Calculated properties

- RuTbAsO (P4/nmm), mobile electrons: r²SCAN + spin-orbit coupling (remark: The undoped crystal's own electrons and holes change the coefficient by 10 μV/K or more up to 10²¹ per cm³ at 300 K, up to 10²¹ at 600 K and up to 10²¹ at 900 K, and the second set's often at heavier doping and lower temperature too. Those values, of which some even have their sign reversed, hang on the overlap, and on giving electrons and holes the same relaxation time. r2SCAN can close a real gap. In the DFT code and without spin-orbit coupling, HSE06 gives these bands no gap) thermoelectric power (TEP) at 900 K with doping of 1e+18 per cubic centimetre 10 μV K⁻¹, thermoelectric power (TEP) at 900 K with doping of 1e+19 per cubic centimetre 10 μV K⁻¹, thermoelectric power (TEP) at 900 K with doping of 1e+20 per cubic centimetre 10 μV K⁻¹, thermoelectric power (TEP) at 900 K with doping of 1e+21 per cubic centimetre 10 μV K⁻¹